crystal	case	functional	remark	result
Sn on Zn's site near the interface of amorphous Al2O3 on amorphous InGaZn4O7	2.7 Å into the amorphous InGaZn4O7 from interface 2, at a site bonded to 4 O	r²SCAN	one site in one model; one charge is only metastable; the glass itself may hold the carrier; the same calculation in HSE06 missed its lab check	(+2/+1) charge transition level above the VBM of amorphous InGaZn4O7 2.12 eV
substitutional Si on an Hf site near the amorphous HfO2/amorphous InGaZn4O7 interface	a-HfO2 side, 2.5 Å from interface 1, site with 7 O nearest neighbors	HSE06	one site in one model; a metastable level; includes a wider rearrangement of the stack; involves a charge at which the stack's own anions bond to each other; not converged with the cell's size; this method missed its lab check	(+2/+1) charge transition level above the VBM of amorphous InGaZn4O7 1.88 eV; separation between the amorphous InGaZn4O7 conduction-band edge and the +2/+1 trap level, E_C − E_t 0.59 eV; (+2/+1) charge transition level above the VBM of amorphous HfO2 1.66 eV; separation between the amorphous HfO2 conduction-band edge and the +2/+1 trap level, E_C − E_t 3.90 eV